1. MoP [P-6m2], Cu on Mo's site: RPBE on r2SCAN geometries (remark: not checked against measurements) heat of solution of copper (references: bulk Cu and bulk Mo) 2.28 eV
2. gas-phase ligand exchange BCl3 + Al(N(CH3)2)3 → BCl2N(CH3)2 + Al(N(CH3)2)2Cl: ωB97X-D3(BJ) r(B–N) for the bond formed in the first product 1.39 angstrom, Mayer bond order of the new B-N bond in the first product 1.48, Hirshfeld charge q(B) in the first product 0.16 e, length of the newly formed Al–Cl bond in the second product 2.10 angstrom, Mayer's bond order for the new aluminum-chlorine bond in the second-listed product 1.13, Hirshfeld atomic charge of Al in the second reaction product 0.57 e
3. amorphous HfO2 with 6.7 OH per nm², acetic acid adsorbed, 1.19 nm² cell: transition-state theory on optB88-vdW//r2SCAN+rVV10 (remark: not checked against measurements; one patch of a glass that a learned potential made) molecular desorption activation energy from the local Arrhenius slope at 250 °C 1.22 eV, log10 of the rate constant for non-dissociative desorption in s⁻¹ at 150 °C 3.0, log10 of the rate constant for non-dissociative desorption in s⁻¹ at 250 °C 5.8, log10 of the rate constant for non-dissociative desorption in s⁻¹ at 350 °C 7.7, log10 of the rate constant for non-dissociative desorption in s⁻¹ at 450 °C 9.0
4. wz-GaN with a cation-site B concentration of 16.7%, (0001) film with ε$_{xx}$ = ε$_{yy}$ = +2% in the film plane, one Ga$_{40}$B$_8$N$_{48}$ SQS supercell, all dipoles reversed together via the layered hexagonal structure: DFT-PBEsol (remark: the same calculation in r2SCAN+rVV10 missed its lab check; real films switch at far lower fields) E$_c$,int from the path's maximum slope, forward direction 36.2 MV/cm, backward-switching intrinsic E$_c$, from the steepest gradient of the energy–polarization path 35.6 MV/cm
5. hydroxylated α-Al2O3(0001), with 15.3 bridging OH per nm², N atom (in C10H24MoN3; bonded to C and Mo; accepting an H bond from O; one of 2 alike) of the adsorbed product of the step O-H* + Mo(NtBu)2(NMe2)2 → O-Mo(NtBu)2(NMe2)* + HNMe2, coverage 0.73 per nm²: PBEsol ΔSCF on r2SCAN+rVV10 geometries (remark: its lab check passed, but had no case like this; the product may have lower forms) binding energy E$_b$ of the nitrogen 1s level with respect to the vacuum level of the surface without adsorbates (calibrated to one measured line) 401.75 eV
6. reactant-complex minimum on the gas-phase potential energy surface for the addition WO₂Cl₂ + BH₃ → WH(O)(BH₂O)Cl₂, spin-zero state: ωB97X-D3(BJ) entropy with respect to the infinitely separated reactants (298 K, 1 bar) -127.8 J/(mol K), total Hirshfeld charge of the reactant 1 fragment 0.30 e
7. hexagonal GaN (P63mc) with Mg substituting for 6.25% of the Ga atoms (2.7×10²¹ cm⁻³), neutral dopants arranged periodically, fixed undoped r2SCAN cell, without spin-orbit interaction: TASK on r2SCAN geometries (remark: not checked against measurements) scattering potential of the dopant for valence band holes (product of cell volume and r.m.s. matrix element, wave vector change 0.61 Å⁻¹, 0.17 eV from the band edge) 19 eV Å³
8. indium gallium zinc oxide (InGaZnO$_4$) [P2/m, No. 10], N substitutional on O paired with a vacant In site, Ga and Zn ordered in rows, charge +4, C1 symmetry, local vibrational mode: the 3rd highest of 5, mainly a stretch of O-N: DFT-r2SCAN (remark: the structure may be metastable in r2SCAN) fractional contribution to the kinetic energy of the mode from one oxygen atom located 1.30 Å from the defect nitrogen 0.43, fractional contribution to the kinetic energy of the mode from one oxygen atom located 1.24 Å from the defect nitrogen 0.22, fractional contribution to the kinetic energy of the mode from one oxygen atom located 1.23 Å from the defect nitrogen 0.20, fractional contribution of the defect's nitrogen atom to the kinetic energy of the mode 0.15